Calculated properties

Q: What does PET-MAD-S 1.6 (machine-learned potential) give for GeTi3O8 in P-4m2?
A: The volume is 11.2 Å³/atom.

Q: What does PBE give for Pt2GeSi in Pmc21 (+3% biaxial strain in the (001) plane)?
A: The density of states within about 0.2 eV of the Fermi level is 0.309 states/eV per atom, the energy relative to the unstrained cell is 17.40 meV/atom and the mean in-plane stress, positive in tension is 5.644 GPa.

Task: estimate the PBEsol result for CuBa2HgO4 in P4/mmm (ε_[100] = +1.5%, uniaxial).
Answer: calculated band gap 0.00 eV

Q: What does PET-OMAD-S (machine-learned potential) give for SnGe4SeTe4 in Cm (+1% biaxial strain in the (010) plane)?
A: The energy relative to the unstrained cell is 1.202 meV/atom and the mean in-plane stress, positive in tension is 0.711 GPa.

Task: estimate the WC result for Ge9Si7 in Pm.
Answer: calculated band gap 0.16 eV

Q: What does WC give for Ta2C in P-31m (remark: doubtful: it includes the strain energy of another functional's geometry)?
A: The formation energy is -0.61 eV/atom.
Experiment gives Ta2C (P-3m1) a formation enthalpy of -208.4 kJ/mol (298.15 K).

Task: estimate the CHGNet 0.3.0 (machine-learned potential) result for NiAs-type BiRh.
Answer: lowest optical phonon at the zone centre (negative if imaginary) 45.62 cm⁻¹

Task: estimate the PBE result for GdLaO3 in P3m1 (under biaxial strain of -2% in the (0001) plane).
Answer: strain normal to the (0001) plane 2.281 %

Task: estimate the MACE-MPA-0 (machine-learned potential) result for Hf3Zr4Si in Pmm2.
Answer: lowest optical phonon at the zone centre (negative if imaginary) 21.21 cm⁻¹

Task: estimate the RPBE+SOC result for a 2D slab of PtTaS4 (in-plane strain: +4.5%, biaxial).
Answer: density of states within about 0.2 eV of the Fermi level 0.557 states/eV per atom

Task: estimate the PBE result for ZnAuNiPd in P42/mmc.
Answer: calculated band gap 0.00 eV

Q: What does r2SCAN give for cubic SnMg2 (under 2 GPa)?
A: The lowest optical phonon at the zone centre (negative if imaginary) is 208.2 cm⁻¹.